Calculated properties

r²SCAN ΔSCF run on InGaZnO4 in the amorphous state, O atom (neighbours Ga at 1.95 Å (which has 3 O), Ga at 1.96 Å (5 O), In at 2.06 Å (4 O); 2.37 Å from the defect) at an O vacancy (charge 0; the missing O was bonded to 2 In, 1 Ga and 1 Zn; nearest metals Ga at 1.4 Å, In at 2.0 Å, Zn at 2.5 Å, In at 2.7 Å and Zn at 3.2 Å) (remark: not checked against measurements; a learned potential made the glass) finished: O 1s core-level binding energy shift relative to the O average in the defect-free film = -0.19 eV
r²SCAN ΔSCF on r²SCAN+rVV10 geometries run on α-cristobalite SiO2(101) with 4.9 Q³ silanols/nm², O atom (in C8H21HfN2O2; bonded to C and Hf) of the adsorbed product of the step O-Hf(NEtMe)3* + glycol → O-Hf(NEtMe)2(OCH2CH2OH)* + HNEtMe (earlier: Hf(NEtMe)4 binds at O-H and loses NEtMe as HNEtMe), θ = 0.61 nm⁻² (remark: not checked against measurements; the product may have lower forms) finished: core-level O 1s binding-energy shift (relative to O bonded to H and C in gaseous glycol, the mean over its unlike such atoms) = -1.94 eV, initial-state part of the O 1s shift (relative to O bonded to H and C in gaseous glycol, the mean over its unlike such atoms) = 0.11 eV, final-state (screening) part of the O 1s shift (relative to O bonded to H and C in gaseous glycol, the mean over its unlike such atoms) = -2.05 eV